First-principles data

Compound, Case, Theory, Remark, Result
"P21/c Hf0.5Zr0.5O2 with 9.38% of the cations replaced by Mg, charge-balanced by O vacancies at 4.69% site concentration", "σ = 0, single SQS configuration, Zr15Hf14Mg3O61", HSE, not checked against measurements, shortest pseudocubic lattice parameter 5.146 angstrom; intermediate pseudo-cubic cell parameter 5.146 angstrom; longest pseudocubic axis 5.293 angstrom
γ-TiAl(110) slab with one Mo-for-Al substitution in the top atomic layer of its Al-terminated surface, (hkl) based on the 4-atom cell, rev-vdW-DF2, this method missed its lab check on pure metals, "substitution energy E_sub (Mo on the Al site, elemental solid reference states) 1.54 eV; ΔE_seg (this site minus the equivalent site at 5.5 Å depth) 0.85 eV"
gaseous BrF2⁻, "singlet, anion of: bromine difluoride", ωB97X-D3(BJ), -, Hirshfeld charge on Br -0.13 e; Hirshfeld partial charge on each fluorine atom -0.44 e
Si–Ge bond oxidation in SiHF2-GeH3 (SiGe model cluster) by aqueous HO2⁻, "stepwise oxidation mechanism, 3 additional explicit waters, etchant concentration 1 mol/L", PBE0-D3(BJ)/SMD//B3LYP-D4, this method missed its lab check; the change with temperature is unreliable; ωB97M-V's barriers for Ge and SiGe are far above those from measured etch rates, lg(k/s⁻¹) per bond from Eyring theory at 80 °C and c(etchant) = 1 mol/L 7.5
amorphous Ga-Zn oxide (Ga:Zn = 1:2), "O atom (neighbours Ga at 1.82 Å (which has 4 O), Zn at 1.93 Å (4 O), Zn at 1.93 Å (4 O); 3.33 Å from the defect) at an O vacancy holding one H (charge +1; as H on metal; the missing O was bonded to 1 Ga and 3 Zn; nearest metals Ga at 1.8 Å, Zn at 1.9 Å, Zn at 2.4 Å, Zn at 3.0 Å and Zn at 3.2 Å)", r²SCAN, "such values missed their lab check; a learned potential made the glass; the sign means little, as η is near 1", ¹⁷O NMR quadrupolar coupling parameter C_Q 4.45 MHz; electric field gradient asymmetry parameter 0.99
"P21/c Hf0.5Zr0.5O2 with 9.38% of the cations replaced by Co, charge-balanced by O vacancies at 4.69% site concentration", "σ = 0, single SQS configuration, Zr15Hf14Co3O61", LDA, not checked against measurements, calculated band gap E_g (counting any defect levels) 0.3 eV
HCO(ads) → CH(ads) + O(ads) on the Ir(211) surface, -, r2SCAN+rVV10//rev-vdW-DF2, not checked against measurements, "surface reaction energy ΔE, each adsorbate in its own cell -0.48 eV"
interstitial oxygen in amorphous indium zinc oxide (In:Zn = 1:1), "at a site where it rests at charge 0 as a peroxide ion, with O bonded to Zn at 1.99 Å, Zn at 2.16 Å, In at 2.21 Å, and O bonded to Zn at 2.12 Å, Zn at 2.19 Å, In at 2.30 Å", HSE, "a learned potential made the glass; not checked against measurements, and a related check on crystals missed; one site in one model", (0/2−) defect level above the top of the valence band 1.53 eV
"TiO2:Sn (rutile, 6 Sn_Ti in 8 f.u.)", "one special quasirandom structure, stress-free, monoclinic Cm, axes of the ideal rutile cell ordered a ≤ b", PBEsol on r2SCAN+rVV10 geometries, not checked against measurements, mean Born effective charge Z*_aa of Ti 5.81 e; average Born effective charge of Ti along the b axis 5.81 e; site-averaged BEC of Ti along c 6.43 e; mean Born effective charge Z*_aa of Sn 4.24 e; average Born effective charge of Sn along the b axis 4.24 e; site-averaged BEC of Sn along c 4.82 e
"amorphous SiO2 after drying, with 1.4 free OH/nm² and exposed, strained Si centers", "surface O atom (bonded to O and Si; 0.7 Å below the adsorbate-free surface's top heavy atom; one of 2 alike) beside reacted F2 (split into 2 × F (on Si)), adsorption density 0.69 nm⁻²", r2SCAN on r2SCAN+rVV10 geometries, "one small patch, and a learned potential made the glass; the surface is metastable, as it has a lower form; other products may be lower; less sure, as electrons probably drifted into a level that the hole pulls down", Bader charge of O with the core hole (hole charge included) -0.44 e
α-Al2O3, "Al-site Pd, spin magnetic moments of 2 and 1 μB in charge states -1 and -2, respectively", HISS, "the carrier changes its orbital on the way; from an extrapolated curve; such barriers missed their lab check, and real ones can be far lower", classical barrier for electron capture at charge state -1 (configuration-coordinate diagram) 0.39 eV
gas-phase ion-pair formation e⁻ + isoprene → CH3C(CH2)CCH2⁺ + H⁻ + e⁻, "parent molecule: 2-methyl-1,3-butadiene", r2SCAN-D4//ωB97X-D3(BJ), not checked against measurements, thermochemical threshold at 0 K 10.73 eV